Calculations on MgPd2Zn (space group Fm-3m) with r2SCAN meta-GGA yield a mean atomic volume of 14.7 Å^3/atom.
With MACE-MPA-0 (machine-learned potential), we obtain for LaFe7O12 (space group Im-3) a mean atomic volume of 11.0 Å^3/atom.
Calculations on Ir7Hg (space group Fm-3m) with r2SCAN meta-GGA yield a mean atomic volume of 14.9 Å^3/atom.
Calculations on Ag3P (space group Pm-3m) with HSE06 hybrid DFT yield a mean atomic volume of 27.9 Å^3/atom.